DFT results

We ran r²SCAN on Co on the Si sublattice at the (101) twin in C54 TiSi2 (2.49 solute atoms per nm², with a the shortest axis and c the longest) and found that its shortest Co–Si interatomic distance is 2.41 angstrom, its shortest Co–Ti interatomic distance is 2.57 angstrom, its Bader charge of the Co solute is -0.36 e and its normal expansion relative to the clean grain boundary is 0.00 angstrom. When a vacancy of O in θ-Al2O3 (C2/m) (on the O site with 3 Al neighbours at a mean 1.79 Å, net spin 0 μB at charge 0 and 1 μB at charge -1) is calculated with DD-r2SCAN (remark: such values missed their lab check), the FWHM at 0 K of the luminescence from hole capture by a centre of charge -1 is 0.73 eV.